First-principles data

## clean (010)-oriented NiSi surface (Pnma convention, b shorter than a and c), I atom (bonded to Hf, and to Ni of the surface; one of 2 alike) of intact adsorbed HfI4, 0.89 nm⁻² coverage
RPBE ΔSCF on r2SCAN+rVV10 geometries results
remark: not checked against measurements; the thin slab distorts; the surface is metastable, as it has a lower form; partly dissociated, with a bond stretched by over 18%; at best metastable, as a reacted form is lower
core-level I 3d5/2 binding-energy shift (relative to I bonded to Hf in gaseous HfI4, after adding the adsorbate-free surface's work function): -2.31 eV

## cadmium telluride (CdTe), Na-on-Cd substitution
DD-RSH-CAM results
distance from the Na atom to its nearest neighbour, Te (charge +1): 2.81 Å
displacement of the Na atom from the lattice site (charge +1): 0.98 Å
distance from the Na atom to its nearest neighbour, Te (charge -1): 2.87 Å
displacement of the Na atom from the lattice site (charge -1): 0.19 Å